MS-PBEl run on Al3B4N6As [R3m], -0.8% biaxial strain in the (0001) plane finished: density of electronic states g(E) within roughly 0.4 eV on either side of the Fermi level = 0.057 states/eV per atom, strain energy E_s = 1.667 meV/atom, average in-plane stress (tensile positive) = -3.573 GPa
mBEEF run on Sc3As2Se [P63/mmc], uniaxial strain ε = +3% along [0001] finished: density of electronic states g(E) within roughly 0.4 eV on either side of the Fermi level = 0.342 states/eV per atom
r2SCAN+rVV10 run on Ni4TiHf2Ge4 [Immm], uniaxial strain ε = -0.8% along [010] finished: density of electronic states g(E) within roughly 0.4 eV on either side of the Fermi level = 0.398 states/eV per atom, strain energy E_s = 0.656 meV/atom, uniaxial stress (tension positive) = -1.705 GPa
vdW-DF-cx run on PtTeSe [P-3m1] finished: density of electronic states g(E) within roughly 0.4 eV on either side of the Fermi level = 0.371 states/eV per atom
DFT (PBEsol) run on In3Al3Rh2 [Pmc21], pressurized to 4 GPa finished: density of electronic states g(E) within roughly 0.4 eV on either side of the Fermi level = 0.355 states/eV per atom
DFT (PBEsol) run on PuSi [Pnma] finished: density of electronic states g(E) within roughly 0.4 eV on either side of the Fermi level = 2.723 states/eV per atom, spin polarization near E_F = 81.81 %, shear modulus (VRH average) = 28.23 GPa, E_Hill = 75.94 GPa, maximum atom-resolved spin moment = 4.932 μ_B, Poisson's ratio (Voigt–Reuss–Hill average) = 0.345
r2SCAN+D3(BJ) run on Al7Mo6 [R-3m], +2% uniaxial deformation along [0001], cell otherwise fixed finished: density of electronic states g(E) within roughly 0.4 eV on either side of the Fermi level = 0.544 states/eV per atom, strain energy E_s = 6.705 meV/atom, uniaxial stress (tension positive) = 7.301 GPa
DFT (PBEsol) run on VMoCr2N4 [P-6m2], ordered P-6m2 structure with 9% unlike-atom pairs finished: density of electronic states g(E) within roughly 0.4 eV on either side of the Fermi level = 0.561 states/eV per atom, relative energy vs. the P-6m2 ordering with 18% heteroatomic pairs = 18.47 meV/atom